Calculated properties

single Ag atom on a freestanding h-BN monolayer with a tetravacancy made by removing one nitrogen atom and its three nearest neighbours, activated state for permeation through the membrane; r2SCAN+rVV10; normal distance to the central plane of the 2D layer 0.12 Å; Bader charge of Ag 0.94 e; atomic moment of silver by Hirshfeld analysis 0.01 μB; spin moment of the whole cell (N↑ − N↓) 1 μB; minimum Ag–N separation 1.97 Å; minimum Ag–B separation 2.46 Å
single Zn atom on suspended graphene with a hexavacancy (one C6 ring missing) whose 6 rim atoms are each saturated with one F, activated state for permeation through the membrane; r2SCAN+rVV10; normal distance to the central plane of the 2D layer 0.57 Å; Bader charge of Zn 1.38 e; minimum Zn–F separation 2.00 Å; energy cost of deforming the sheet 0.96 eV